Computed values

Crystal; Space group; Method; Result
U₂GeSe; C2/c, no. 15; r²SCAN+D4; heat of formation -0.99 eV per atom
Be2Si3CN4; P21; HSE06; "calculated direct band gap 5.16 eV; ρ 3.25 g/cc; energy above the lowest-energy combination of other phases 34 meV atom⁻¹"